Calculated properties

HSE06-D3(BJ) on r2SCAN+rVV10 geometries predicts that a 4-layer stack of MoS2 in AbA CaC AcA CbC stacking (sites lettered from the bottom, anions in capitals) (remark: not checked against measurements) has a ΔV (top vacuum − bottom vacuum) of 0.0 mV and an out-of-plane 2D polarization (positive upward) of 0.000 pC/m.